Calculated properties

1. NaCa8SmTi10Si10O50 [#1]: DFT-r2SCAN mass density 3.70 g/cc, decomposition energy (negative if stable) 0 meV per atom
2. MgZn2Te3 (010) [#44]: r²SCAN+rVV10 specific surface energy 0.4 J/m²
3. Rb2V3O8 [#100]: r²SCAN+U+rVV10, with faces that a learned potential relaxed and DFT didn't energy of formation of a 5 nm nanocrystal based on surface slabs optimised with an ML potential instead of DFT -2.352 eV per atom
4. Ti3Ga4 [#10]: DFT-r2SCAN ΔH_f -0.5 eV per atom
5. AlGeSe3 [#148]: DFT-HSE06 computed E_g 2.1 eV
6. Hf11N12 [#2]: DFT-r2SCAN mass density 12.89 g/cc, decomposition energy (negative if stable) -1 meV per atom, energy of cohesion 7.51 eV per atom, DOS(E_F) 0.22 per eV per atom
7. Hf4N5 [#87]: DFT (LDA) mass density 11.99 g/cc, decomposition energy (negative if stable) 31 meV per atom, DOS(E_F) 0.16 per eV per atom
8. Sc4AsTe3 [#65]: DFT-r2SCAN ΔH_f -1.4 eV per atom